[HSE06] ZnAl2Se3S in Cm: computed energy gap = 3.11 eV